First-principles data

Formula & Symmetry & Theory & Enthalpy of formation [eV atom⁻¹] \\
\hline
orthorhombic CdHgSTe & No. 25 & r2SCAN meta-GGA & -0.42 \\